formula & space group & system & lab value & functional & remark & surface energy per unit area [J m-2] \\
\hline
LaPd$_{2}$In & P6$_{3}$/mmc, no. 194 & (11-20)-oriented surface & - & r2SCAN & - & 1.09 \\
Heusler Ni$_{2}$TaGa & - & (211)-oriented surface, spin polarization neglected & - & r2SCAN & - & 2.27 \\
Na5AsSe4Br2 & Amm2 & (111) surface & - & r2SCAN+rVV10 & may be polar & 0.36 \\
ordered Ga$_{0.75}$Al$_{0.25}$N & Cm, no. 8 & (31-3)-oriented surface & - & r2SCAN & - & 2.09 \\
Dy$_{2}$HfS$_{5}$ & Pnma, no. 62 & (011)-oriented surface & - & r2SCAN & - & 0.70 \\
Sr2SnO4 & Cmce & (100) surface & - & r2SCAN+rVV10 & - & 1.23 \\
4H-SiC & - & (10-16)-oriented surface & SiC (hexagonal, P63mc): mean surface energy = 3 J/m² & r2SCAN & may be polar & 3.47 \\
Sr$_{3}$Ta$_{2}$O$_{8}$ & I4$_{1}$/a, no. 88 & (100)-oriented surface & - & r2SCAN & - & 0.86 \\